Computed values

GeS$_{2}$ (amorphous), reaction Ge-S + HBr → Ge-Br + H-S of one molecule with one Ge-S bond, site-averaged over 3 representative bonds
functional: PBE0-D3(BJ) on r2SCAN+rVV10 geometries
remark: barely checked against measurements; a learned potential made the glass; probably about 0.2 eV too low, to judge by coupled cluster on molecules
transition-state energy (relative to the free gas and the empty glass): 0.83 eV
activation barrier (from the molecule's lowest state beside the bond): 1.01 eV

borosilicate glass with four B to 15 Si (modelled as Si30B8O72), reaction Si-O + H2 → Si-H + H-O of one molecule with one Si-O bond, at one 1.63 Å bond picked as typical, with the attacked Si bonded to 4 O, and the leaving O to 2 Si at an angle of 126° to the bond
functional: rev-vdW-DF2 on r2SCAN+rVV10 geometries
remark: barely checked against measurements; the glass is a bond-switching model; probably about 0.2 eV too low, to judge by coupled cluster on molecules
transition-state energy (relative to the free gas and the empty glass): 2.54 eV
activation barrier (from the molecule's lowest state beside the bond): 2.59 eV

glassy phosphosilicate network of composition Si$_{32}$P$_{4}$O$_{74}$ with 0.125 P atoms per Si, reaction Si-O + H2S → Si-SH + H-O of one molecule with one Si-O bond, for one 1.63 Å Si–O bond selected for low product energy, attacked Si coordinated by 4 O, leaving O by 2 Si, Si–O–Si angle 137°
functional: PBE0-D3(BJ) on r2SCAN+rVV10 geometries
remark: barely checked against measurements; the glass is a bond-switching model; probably about 0.2 eV too low, to judge by coupled cluster on molecules
transition-state energy (relative to the free gas and the empty glass): 2.69 eV
activation barrier (from the molecule's lowest state beside the bond): 3.17 eV

H$_{12}$Si$_{108}$ model of a-Si:H with 10% H, reaction Si-H + HBr → Si-Br + H2 of one molecule with one Si-H bond, for a typical Si–H bond of 1.5 Å, d(Si–H) = 1.50 Å and d(Si–Si) = 2.38, 2.39, 2.41 Å at the attacked Si, departing H coordinated to 1 Si
functional: r2SCAN+rVV10
remark: barely checked against measurements; a learned potential made the glass; some cells of the glass have a lower form; probably about 0.2 eV too low, to judge by coupled cluster on molecules
transition-state energy (relative to the free gas and the empty glass): 1.31 eV

hydrogenated amorphous silicon carbide (a-SiC:H, 42 at.% H, Si$_{40}$C$_{44}$H$_{60}$ cell), reaction Si-H + H2S → Si-SH + H2 of one molecule with one Si-H bond, lowest identified by screening such bonds
functional: PBE0-D3(BJ) on r2SCAN+rVV10 geometries
remark: barely checked against measurements; the glass is a bond-switching model; probably about 0.2 eV too low, to judge by coupled cluster on molecules
transition-state energy (relative to the free gas and the empty glass): 1.41 eV

BPSG oxide with atomic ratios B/Si = 3/14 and P/Si = 2/14 (simulation cell Si$_{28}$B$_{6}$P$_{4}$O$_{75}$), reaction Si-O + CH3OH → Si-OCH3 + H-O of one molecule with one Si-O bond, for one representative 1.61 Å Si–O bond, attacked Si coordinated by 4 O, leaving O by 2 Si, Si–O–Si angle 137°
functional: r2SCAN+rVV10
remark: barely checked against measurements; the glass is a bond-switching model; probably about 0.2 eV too low, to judge by coupled cluster on molecules; the highest of 2 saddles
transition-state energy (relative to the free gas and the empty glass): 1.67 eV
activation barrier (from the molecule's lowest state beside the bond): 1.59 eV

Ta$_{2}$O$_{5}$ (amorphous), reaction Ta-O + H2S → Ta-SH + H-O of one molecule with one Ta-O bond, for cleavage of one 2.01 Å bond selected for a low transition-state energy, where the attacked Ta has 5 O neighbors and the departing O has 3 Ta neighbors, with angles of 100° and 141° to the bond at that O
functional: r2SCAN+rVV10
remark: barely checked against measurements; a learned potential made the glass; probably about 0.2 eV too low, to judge by coupled cluster on molecules; the search is unsure in glasses with a metal; the attacked bond doesn't fully break; the product is barely a minimum
transition-state energy (relative to the free gas and the empty glass): 0.69 eV
activation barrier (from the molecule's lowest state beside the bond): 0.76 eV

amorphous As2Se3, reaction As-Se + HCl → As-Cl + H-Se of one molecule with one As-Se bond, at one 2.41 Å bond picked as typical, with the attacked As bonded to 3 Se, and the leaving Se to 2 As at an angle of 93° to the bond
functional: rev-vdW-DF2 on r2SCAN+rVV10 geometries
remark: barely checked against measurements; a learned potential made the glass; probably about 0.2 eV too low, to judge by coupled cluster on molecules; the highest of 2 saddles
transition-state energy (relative to the free gas and the empty glass): 0.76 eV

(0001) surface of β-Si$_{3}$N$_{4}$ covered with NH$_{2}$ (6.0 nm⁻²) and NH (6.0 nm⁻²), reaction Al-N-H* + TaCl5 → Al-N-TaCl4* + HCl (next cycle's ligand exchange; following N-H* + AlMe3 → N-AlMe2* + CH4 and then N-AlMe2* + NH3 → N-AlMe(NH2)* + CH4 and then N-AlMe(NH2)* + NH3 → N-Al(NH2)2* + CH4; the grafted Al is bonded to one N and two NH2 of the surface), 1.50 nm² supercell
functional: rev-vdW-DF2//r2SCAN+rVV10
remark: r2SCAN+rVV10 missed its lab check on barriers; a higher saddle may lie on the way
transition-state energy (relative to the separated reactants): -1.37 eV
reverse barrier (from an intermediate): 0.23 eV

(101)-oriented α-cristobalite SiO$_{2}$ with 4.9 single surface silanol groups per square nanometer, etch step (*O)2SiF2 + HCOOH(g) → (*O)SiF2(OCHO) + *OH (HCOOH breaking the Si-O back bond; once the site has reacted with 1 HF), 1.63 nm² surface cell
functional: RPBE//r2SCAN+rVV10
remark: r2SCAN+rVV10 missed its lab check on barriers; a higher saddle may lie on the way
transition-state energy (relative to the separated reactants): 0.98 eV
reverse barrier: 0.20 eV

HfSiO$_{4}$ (amorphous), reaction Si-O + NH3 → Si-NH2 + H-O of one molecule with one Si-O bond, local geometry of one site picked for a low-energy final state: 1.59 Å bond from the attacked Si (4 O ligands) to the leaving O (bound to 1 Si and 1 Hf, 103° apart)
functional: r2SCAN+rVV10
remark: barely checked against measurements; a learned potential made the glass; probably about 0.2 eV too low, to judge by coupled cluster on molecules; the search is unsure in glasses with a metal; the highest of 2 saddles
transition-state energy (relative to the free gas and the empty glass): 0.65 eV
activation barrier (from the molecule's lowest state beside the bond): 1.07 eV

amorphous GeSe2, reaction Ge-Se + H2O → Ge-OH + H-Se of one molecule with one Ge-Se bond, at one 2.36 Å bond picked as typical, with the attacked Ge bonded to 4 Se, and the leaving Se to 2 Ge at an angle of 95° to the bond
functional: rev-vdW-DF2 on r2SCAN+rVV10 geometries
remark: barely checked against measurements; a learned potential made the glass; probably about 0.2 eV too low, to judge by coupled cluster on molecules; a higher saddle may lie on the way
transition-state energy (relative to the free gas and the empty glass): 0.70 eV
activation barrier (from the molecule's lowest state beside the bond): 1.09 eV

Si(100) 2×1 with both atoms of every dimer bearing one Cl, etch step Cl(g) → Cl (on its neighbour Si), with none of the surface's bonds parted (the first reaction of Cl• near the Si-Si back bond of (*O)(*Si)(*SiCl)SiCl; O inserted in one of its back bonds), 1.18 nm² surface cell
functional: HSE06-D3(BJ)//r2SCAN+rVV10
remark: this method missed its lab check on barriers; another bond may react more easily; its electronic state is in doubt; semilocal DFT tends to lower or remove radicals' barriers; the etchant has already bound at the start; the path was followed in a higher electronic state; the saddle may be that of another motion; without the halogen atom's spin-orbit coupling
transition-state energy (relative to the separated reactants): -1.12 eV

Hf$_{2}$Si$_{2}$O$_{5}$N$_{2}$ (amorphous), reaction Hf-O + NH3 → Hf-NH2 + H-O of one molecule with one Hf-O bond, single representative site, Hf-O length 2.03 Å, attacked Hf coordination 5 O + 1 N, leaving O coordination 1 Si + 2 Hf, angles at O of 84 and 131 deg to the bond
functional: r2SCAN on r2SCAN+rVV10 geometries
remark: barely checked against measurements; a learned potential made the glass; other bonds change too; probably about 0.2 eV too low, to judge by coupled cluster on molecules; the search is unsure in glasses with a metal; the attacked bond doesn't fully break
transition-state energy (relative to the free gas and the empty glass): 2.18 eV

Al$_{2}$SiO$_{5}$ (amorphous), reaction Al-O + H2 → Al-H + H-O of one molecule with one Al-O bond, for cleavage of one 1.92 Å bond selected for a low transition-state energy, where the attacked Al has 5 O neighbors and the departing O has 3 Al neighbors, with angles of 124° and 127° to the bond at that O
functional: r2SCAN+rVV10
remark: barely checked against measurements; a learned potential made the glass; probably about 0.2 eV too low, to judge by coupled cluster on molecules; the search is unsure in glasses with a metal
transition-state energy (relative to the free gas and the empty glass): 0.65 eV
activation barrier (from the molecule's lowest state beside the bond): 0.84 eV

amorphous SiOCN with 11 at.% H (Si$_{40}$O$_{40}$N$_{18}$C$_{10}$H$_{14}$ model), reaction Si-N + H2S → Si-SH + H-N of one molecule with one Si-N bond, single representative bond, d(Si–N) = 1.74 Å, attacked Si bonded to 3 O + 1 N, leaving N to 1 H + 2 Si at 107° and 139° from the bond
functional: r2SCAN on r2SCAN+rVV10 geometries
remark: barely checked against measurements; the glass is a bond-switching model; probably about 0.2 eV too low, to judge by coupled cluster on molecules; the attacked bond doesn't fully break
transition-state energy (relative to the free gas and the empty glass): 2.55 eV
activation barrier (from the molecule's lowest state beside the bond): 2.65 eV